Calculated properties

We ran r2SCAN on CrGeO4 (I41md) and found that its mean atomic volume is 9.4 A^3/atom.